With HSE06, we obtain for Sn at the Ge position in Sr$_{2}$Rh$_{5}$Ge$_{4}$ (Fmmm, #69) (site fraction 1/12) a density of states within about 0.4 eV of the Fermi level of 0.265 states/eV per atom. With rMS-RPBEl, we obtain for MgZr$_{6}$Sn (P-6m2, #187) a density of states within about 0.4 eV of the Fermi level of 0.901 states/eV per atom. Calculations on titanium(II) sulfide (TiS) (P-6m2, #187) with HISS yield a density of states within about 0.4 eV of the Fermi level of 0.113 states/eV per atom. Calculations on MgSc$_{2}$TaN$_{4}$ (P2/m, #10) with r²SCAN-L yield a density of states within about 0.4 eV of the Fermi level of 0.158 states/eV per atom. With GGA-PBEsol, we obtain for Re at the Si position in Y$_{5}$Si$_{3}$ (P6$_{3}$/mcm, #193) (site fraction 1/12) a density of states within about 0.4 eV of the Fermi level of 0.689 states/eV per atom. With GGA-PBEsol, we obtain for a neutral P antisite on the N site (site 1 of 3) in B$_{5}$N$_{3}$P$_{2}$ (R3m, #160) (cell size N$_{atoms}$ = 40) a density of states within about 0.4 eV of the Fermi level of 0.044 states/eV per atom. With r²SCAN, we obtain for Ag at the Pd position (next to 4 Al and 8 Pd) in TaPd$_{6}$Al (P4/mmm, #123) (site fraction 1/24) a density of states within about 0.4 eV of the Fermi level of 0.336 states/eV per atom. Calculations on Ni at the Co position in V$_{6}$RuCo (Pm-3, #200) (site fraction 1/4) with HSE06 yield a density of states within about 0.4 eV of the Fermi level of 0.523 states/eV per atom.